Calculated properties

When an O atom (bonded to 2 In and 2 Zn at 1.98 to 2.29 Å) in a-InGaZnO4 cooled at a rate of 3 × 10¹² K/s (no defects, quench #8) is calculated with LAK on r2SCAN geometries (remark: such values missed their lab check; a learned potential made the glass), the ¹⁷O C_Q is 1.47 MHz.